Simulation summary

* Rh5FeTi4 (P4/mmm): r2SCAN meta-GGA spontaneous magnetization 0.28 T, DOS spin polarization at E_F -15 %
* BaNaBO3 (C2/m): HSE06 hybrid DFT theoretical energy band gap 5.53 eV